Simulation summary

Formula, Case, Functional, Clamped-ion C33 [GPa]
polar orthorhombic (Pca21) HfO2 with Ba on 3.12% of the cation sites and Mo on 3.12% of the cation sites, "stress-free, one quasi-random Hf30BaMoO64 cell, single domain, axis 1 the long one and 3 along the polarization as counted from fluorite", r²SCAN+rVV10, 442